Simulation summary

When AlCl adsorbed on Pt(111) (1.29 nm² cell) is calculated with rev-vdW-DF2 (remark: not checked against measurements), the ΔE_ads per adsorbate (mean, 12.4 nm^-2, negative = exothermic) is -2.75 eV.

When rutile SnO2 (averaged over directions) is calculated with r2SCAN + Boltzmann transport (3- and 4-phonon and isotope scattering) (remark: not checked against measurements), the phonon thermal conductivity k_ph at room temperature for a Casimir length of 20 nm is 12.1 W/(m·K), the phonon thermal conductivity k_ph at room temperature for a Casimir length of 100 nm is 23.8 W/(m·K) and the phonon thermal conductivity k_ph at room temperature for a Casimir length of 1000 nm is 38.0 W/(m·K).

We ran LAK on r2SCAN geometries on a Ga atom (bonded to 4 O; 3.74 Å from the defect) at an O vacancy (charge 0; the missing O was bonded to 3 In and 1 Zn; nearest metals In at 1.7 Å, Zn at 1.7 Å, In at 2.3 Å, In at 2.6 Å and Ga at 3.6 Å) in amorphous InGaZnO4 (remark: such values missed their lab check; a learned potential made the glass; the sign means little, as η is near 1) and found that its quadrupole interaction constant C_Q of the ⁷¹Ga nucleus is 9.1 MHz.

When the surface reaction CH3CH2CH2_ads → CH3CH2CH_ads + H_ads on single-crystal Ru(10-11) is calculated with harmonic transition-state theory on r2SCAN+rVV10//rev-vdW-DF2 (remark: the same calculation in rev-vdW-DF2 missed its lab check on barriers), the log10(k_f/s⁻¹) at 200 °C is 9.4, the log10(k_f/s⁻¹) at 300 °C is 10.1, the log10(k_f/s⁻¹) at 400 °C is 10.6 and the log₁₀(k_−1/s⁻¹), reverse step, per site with θ = 1 for each reacting adsorbate, T = 300 °C is 4.5.

We ran HISS + transition-state theory with a kT/h prefactor on an O vacancy near the SiO2/Si(001) interface (model 2) (1.4 Å into the amorphous SiO2 from interface 1, total charge +1, reaction: Si-H-Si → Si-Si + H on a nearby anion) (remark: one path at one site in one model; not checked against measurements) and found that its log10(k_forward [s⁻¹]), ZPE included, at 125 °C is -14.0, its log10(k_forward [s⁻¹]), ZPE included, at 400 °C is -2.8, its log10 of the ZPE-corrected reverse rate constant in s⁻¹ at 125 °C is -6.5 and its log10 of the ZPE-corrected reverse rate constant in s⁻¹ at 400 °C is 1.7.

When a hydrogen interstitial in cubic GaAs (charge -1, C3v symmetry, local vibrational mode: the highest of 2, mainly a stretch of Ga-H) is calculated with r2SCAN, the H→D isotope shift of the defect's harmonic vibrational frequency is -437.8 1/cm and the ν(H)/ν(D) (harmonic, H → D at the defect) is 1.407.

We ran r2SCAN on Sn on Ni's site in B2 NiAl (space group Pm-3m) (remark: not checked against measurements) and found that its isotropic elastic dipole (positive for lattice expansion) is 16.3 eV.

We ran LAK on r2SCAN geometries on a Zn atom (bonded to 4 O at 1.95 to 2.10 Å) in amorphous In-Ga-Zn oxide (In:Ga:Zn = 5:1:6) (defect-free, quenched sample 2) (remark: such values missed their lab check; a learned potential made the glass) and found that its nuclear quadrupole coupling constant C_Q of ⁶⁷Zn is -21.9 MHz.

When H_i in a-Ga-Zn-O (Ga:Zn = 2:1) (168-atom sample no. 8) is calculated with HISS (remark: a learned potential made the glass; the activation energy is too high, to judge by measurements), the long-range E_m from the lowest-energy site in the +1 charge state is 1.58 eV.

When Hf0.25Zr0.75O2, tetragonal, S.G. P42/nmc, 6.25% of cation sites occupied by Ge (stress-free, one quasi-random Zr23Hf7Ge2O64 cell) is calculated with LDA (remark: the same calculation in r2SCAN+rVV10 missed its lab check; the cell is held, and may deform if free), the mean static relative permittivity at constant strain is 35.0, the minimum principal value of the static relative permittivity tensor at fixed strain is 21.9, the median principal value of the static relative permittivity tensor, constant strain is 39.7 and the maximum principal static dielectric constant, strain-clamped is 43.5.

We ran r2SCAN+rVV10 on P42/nmc tetragonal ZrO2 containing 3.12% calcium and 6.25% tantalum on the metal sites (stress-free, one quasi-random Zr29Ta2CaO64 cell) and found that its average effective coordination number of O is 3.3 and its average length of bonds to O is 2.144 angstrom.

When an In atom (neighbours O at 2.07, 2.08, 2.12, 2.21, 2.29 and 2.41 Å; nearest metal In at 3.18 Å) in a-InGaZnO (In:Ga:Zn = 2:1:1) (defect-free, quenched sample 5) is calculated with LAK ΔSCF on r2SCAN geometries (remark: not checked against measurements; a learned potential made the glass), the In 3d binding energy relative to the average for indium in the defect-free film is -0.23 eV.

When the aqueous conversion of [Al(C6H13NO4)(OH)(H2O)4]²⁺ (octahedral, singlet, ligand bound by 1 carboxyl O, protonated at alcohol O ×2 and amine N) to [Al(C6H12NO4)(H2O)2]²⁺ (octahedral, singlet, ligand bound by 2 alcohol OH, 1 amine N and 1 carboxyl O, protonated at coordinated alcohol O ×2) (balanced by liquid water; ligand, in any protonation state: bicinate) is calculated with ωB97M-V/SMD//B3LYP-D4 with no outer waters (remark: not checked against measurements), the standard ΔG at 25 °C is -14.8 kJ/mol.

When the band of the O-Si stretch of SiH3 bonded to O (mixed with the Si-O stretch of O bonded to Hf and Si; symmetric Hf-O stretch of O bonded to Hf and Si; one mode per cell) at the reacting site after the step Hf-O-H* + SiH3(NiPr2) → Hf-O-SiH3* + HNiPr2 (earlier: HfCl4 binds at O-H and loses Cl as HCl, then H2O replaces the grafted group's Cl with OH, releasing HCl (three times)) on hydroxylated (101) face of α-cristobalite SiO2 with 4.9 OH nm⁻² present as single silanols (1.6 nm² cell) is calculated with rev-vdW-DF2 (remark: the product may have lower forms), the mean bond distance of the stretching bonds is 1.649 angstrom.

We ran LDA on polar orthorhombic (Pca21) Hf0.5Zr0.5O2 with Ga on 6.25% of the cation sites and Ta on 6.25% of the cation sites (stress-free, one quasi-random Hf14Zr14Ga2Ta2O64 cell) (remark: not checked against measurements) and found that its one third of the trace of the optical dielectric tensor is 5.36.

We ran PBEsol on HSE06 geometries on a C dangling bond (backed by three C, a C on a Si site of the top layer) with added F (charge 0; 0.2 Å into the 4H-SiC from the interface at the Si face (0001) of 4H-SiC; nearest its centre are C at 0.7 Å, F at 0.7 Å and C at 1.9 Å) in a stack of atomistic model 4 of SiO2 on the basal planes of 4H-SiC (remark: atoms' shifts narrowly missed their lab check; one small model of the interface) and found that its defect-induced initial-state C 1s core-level shift for one atom 0.7 Å from the defect center is 2.05 eV, its defect-induced ΔE_B(C 1s) (initial state, averaged over 3 atoms 1.9 Å from the defect center) is 0.04 eV, its defect-induced initial-state Si 2p core-level shift for one atom 3.0 Å from the defect center is 0.03 eV, its defect-induced ΔE_B(Si 2p) (initial state, averaged over 5 atoms 3.1 Å from the defect center) is 0.04 eV, its defect-induced ΔE_B(O 1s) (initial state, averaged over 3 atoms 3.2 Å from the defect center) is -0.04 eV and its defect-induced ΔE_B(Si 2p) (initial state, averaged over 3 atoms 3.5 Å from the defect center) is 0.07 eV.

We ran harmonic transition-state theory on rev-vdW-DF2 on the reaction CH2NH2* → CH2NH* + H* on Co(0001) (remark: this method missed its lab check on barriers) and found that its log10(k_f/s⁻¹) at 200 °C is 4.2, its log10(k_f/s⁻¹) at 300 °C is 5.8, its log10(k_f/s⁻¹) at 400 °C is 6.9 and its log₁₀(k_−1/s⁻¹), reverse step, per site with θ = 1 for each reacting adsorbate, T = 300 °C is 3.1.

When the reaction CCCCC* → CCC* + C2* on Si-terminated tetragonal WSi2(112) is calculated with RPBE//rev-vdW-DF2 (remark: the surface itself rearranges), the activation energy from the adsorbed reactant is 1.89 eV.

We ran r2SCAN+rVV10 on one Pd atom on free-standing monolayer 1H-WSe2 with a vacancy of one W and all its six Se neighbours (remark: not checked against measurements; the empty opening is metastable; leaving the opening costs more) and found that its penetration barrier through the sheet from the landing site is 0.00 eV and its out-of-plane migration barrier through the layer, starting at the deepest site is 0.12 eV.

We ran r2SCAN-D4//ωB97X-D3(BJ) on gaseous WF2(NH2) (name: amidodifluorotungsten) (remark: a ground state's spin is unsure) and found that its relative electronic energy of the quartet state (doublet = 0) is -0.04 eV.

When Pd2B (space group Pnnm) (r2SCAN structure, axes c < a < b) is calculated with LAK, the ρ₀λ product along a (constant mean free path approximation) is 13.1 ×10⁻¹⁶ Ω m², the resistivity–mean free path product for transport along b, constant-λ approximation is 7.77 ×10⁻¹⁶ Ω m², the ρλ along the c axis at constant λ is 23.3 ×10⁻¹⁶ Ω m² and the resistivity times electron mean free path (same λ for all states, from the directional mean of the conductivity) is 12.1 ×10⁻¹⁶ Ω m².

When the aqueous conversion of [TeO(OH)2(H2O)] (seesaw, singlet) to [TeO(OH)2] (trigonal pyramidal, singlet) (balanced by liquid water) is calculated with ωB97M-V/SMD//B3LYP-D4 with no outer waters (remark: not checked against measurements), the standard ΔG at 25 °C is -7.1 kJ/mol.

We ran RPBE//rev-vdW-DF2 on the reaction cyclo[CH2CH2CH2CHCH]* → cyclo[CH2CH2CHCHCH]* + H* on Al-terminated Al3Ti(110) (remark: not checked against measurements) and found that its reaction energy relative to isolated adsorbed species, without coadsorbate interactions is 0.51 eV.

When AlH2F adsorbed on Al/Rh-terminated RhAl(110) is calculated with detailed balance with unit sticking on r2SCAN+rVV10//rev-vdW-DF2 (remark: the same calculation in rev-vdW-DF2 missed its lab check on binding energies), the common logarithm of the desorption rate coefficient k_des in s⁻¹ at 200 °C is -21.7, the common logarithm of the desorption rate coefficient k_des in s⁻¹ at 300 °C is -15.2 and the common logarithm of the desorption rate coefficient k_des in s⁻¹ at 400 °C is -10.7.

When the fcc Cu(111) / Rh2Si-terminated MnP-type RhSi(101) junction (listed from the bottom up, matched at 20:4 surface cells, strained by up to 1.8%, each crystal's close-packed rows turned from the last one's by 10°) is calculated with RPBE (remark: the same calculation in r2SCAN missed its lab check; an idealized interface), the W_ad (RhSi on Cu) is 1.96 J m-2.

When a Ga atom (bonded to 4 O at 1.80 to 1.88 Å) (the lower in coupling of 2 such) in a-InGaZnO (In:Ga:Zn = 2:2:1) (defect-free, quenched sample 6) is calculated with LAK on r2SCAN geometries (remark: such values missed their lab check; a learned potential made the glass), the quadrupole interaction constant C_Q of the ⁷¹Ga nucleus is 15.0 MHz.

When the aqueous reaction HCl + Ga(OH)2(OGaF2(H2O))(H2O) → GaF2Cl(H2O) + Ga(OH)3(H2O) (undissociated molecules at 1 mol/L in pure water, no explicit solvent) is calculated with DLPNO-CCSD(T)/CBS//B3LYP-D4 plus ωB97M-V/SMD solvation (remark: checked against only a few measurements), the reaction free energy at 25 °C is -24.3 kJ/mol.

When electron-impact ion-pair formation from gas-phase AlF2Br giving AlF2⁺ and Br⁻ is calculated with B2GP-PLYP-D3(BJ)//ωB97X-D3(BJ) (remark: not checked against measurements), the E_th (thermochemical, 0 K) is 9.66 eV.

We ran PBEsol on r2SCAN+rVV10 geometries on a free-standing (0001) film of 6 cation layers cut from wurtzite (P63mc) GaN (2×2 cell, with 3 × (Cl⁻ added on the positive face and H⁺ added on the negative face) per 35 Å² cell) (remark: not checked against measurements) and found that its γ_surf (mean of both faces, relative to the crystal and free HCl at 0 K) is -0.1 J m-2, its E − E(bulk P63mc wurtzite + free HCl) at 0 K is -11.9 meV per cation and its reaction energy relative to the bare film per pair of charges added to the surfaces, with uptake of HCl (negative if favorable) is -4.604 eV.

When dangling bond on a silicon atom with two nitrogen and one oxygen nearest neighbors, in the vicinity of the Si2N2O/Si(001) interface (3.5 Å into the amorphous Si2N2O from interface 1, total charge 0, reaction: Si-H + HF → Si-F + H2) is calculated with r2SCAN (remark: one path at one site in one model; the products have a lower arrangement; not checked against measurements), the E_FS relative to isolated neutral passivated site + HF(g) is -0.53 eV.

We ran transition-state theory on r2SCAN+rVV10 on methoxo(methyl)bis(methylcyclopentadienyl)hafnium adsorbed on a full inhibitor layer of acetylacetone (enol) (bound by Hacac + NH2* → C5H7O2* + NH3; 3.4 per nm²) on amorphous Si3N4 surface with 4.3 NH2 nm⁻² and 4.3 NH nm⁻² (1.16 nm² cell) (remark: not checked against measurements; one patch of a glass that a learned potential made; the slab has a lower form; with estimated vibrations) and found that its activation energy for molecular desorption from the Arrhenius equation at 250 °C is 0.69 eV, its log10 of the desorption prefactor of the molecularly adsorbed species in s⁻¹ at 250 °C is 18.8, its log10 k_des (k_des in s⁻¹) for desorption of the intact molecule at 150 °C is 10.5 and its log10 k_des (k_des in s⁻¹) for desorption of the intact molecule at 250 °C is 12.1.

We ran ωB97M-V//r2SCAN+rVV10 on the etch step (*Si)GeF3 + HF(g) → *SiH + GeF4(g) (HF breaking the last Ge-Si back bond; once the site has reacted with 2 HF) on Si0.5Ge0.5(100)(2×1) with one H per dimer atom (at a site where one Ge atom starts bonded to F at 1.72, F at 1.74, F at 1.74, Si at 2.39 Å, 1.22 nm² cell) (remark: not checked against measurements; one random arrangement of the alloy) and found that its adsorption energy of the reactant in the initial state, negative when bound is -0.38 eV, its ΔE_r from isolated reactants to desorbed products is 0.28 eV, its E(adsorbed products) − E(separated reactants) is -0.07 eV and its E_des of the gaseous product is 0.36 eV.